First-principles data

PBEsol run on zinc-blende AlP in F-43m, -1% uniaxial strain along [110] finished: strain energy E_s = 0.798 meV/atom, σ (uniaxial, tension positive) = -1.250 GPa
r2SCAN run on GaB3As3Bi in P3m1 (remark: without LO-TO splitting) finished: ω_max(Γ) = 656 cm-1
PBEsol run on Ba2InAl3 in Cm (remark: doubtful) finished: electron-phonon mass enhancement parameter λ = 0.147, mean free path of electrons at room temperature = 18.92 nm
Stillinger-Weber (force field) run on CdHg4Se5 in Imm2 finished: VRH shear modulus G = 20.95 GPa, aggregate Young's modulus Y (VRH) = 55.40 GPa, VRH Poisson's ratio = 0.322, longitudinal sound speed in the polycrystalline material = 3.211 km s⁻¹, transverse acoustic velocity v_T in polycrystalline form = 1.644 km s⁻¹, Debye characteristic temperature from elastic data = 180.4 K
MACE-MPA-0 (machine-learned potential) run on GeSiC in P3m1, -2% strain applied along the [0001] axis finished: strain energy E_s = 2.427 meV/atom, σ (uniaxial, tension positive) = -2.795 GPa
r2SCAN run on Ba2Ag2AsP in P-6m2 finished: directional harmonic mean hole mass ⟨1/m_h*⟩⁻¹ = 0.100 mₑ
HSE06 run on Ti2TaCu3 in P2/m finished: electronic DOS in a window of about ±0.2 eV centered on the Fermi energy = 0.571 states/eV per atom
PBEsol run on Hf2AlSi2 in Immm, (010)-plane biaxial strain: -0.8% finished: mean atomic volume = 16.3 Å3/atom